We ran DD-RSH-CAM on Ir_Al in B3 aluminum phosphide and found that its distance from the Ir atom to its nearest neighbour, P (charge +2) is 2.27 Å, its displacement of the Ir atom from the lattice site (charge +2) is 0.05 Å, its distance from the Ir atom to its nearest neighbour, P (charge +1) is 2.28 Å, its displacement of the Ir atom from the lattice site (charge +1) is 0.06 Å, its distance from the Ir atom to its nearest neighbour, P (charge 0) is 2.29 Å and its displacement of the Ir atom from the lattice site (charge 0) is 0.21 Å.